First-principles data

compound & case & theory & remark & log₁₀ of the surface reaction rate constant k (s⁻¹) from the adsorbed state at 25 °C & log₁₀ of the surface reaction rate constant k (s⁻¹) from the adsorbed state at 250 °C & log₁₀ of the surface reaction rate constant k (s⁻¹) from the adsorbed state at 600 °C \\
\hline
amorphous SiO2 with 1.4 free OH per nm² & etch step (*O)3Si(OH) + HF(g) + NH3(g) → (*O)3SiF + H2O(g) + NH3(g) (HF replacing OH, with NH3 as the proton's relay), at the Si that starts bonded to O at 1.62, O at 1.63, O at 1.65 and O at 1.66 Å, whose 1.62 Å bond breaks, 1.45 nm² cell & transition-state theory on RPBE//r²SCAN+rVV10 & r2SCAN+rVV10 missed its lab check on barriers; a lower path may exist; one patch of a glass that a learned potential made; one site of one small amorphous model; the surface is metastable, as it has a lower form & 0.5 & 6.1 & 9.1 \\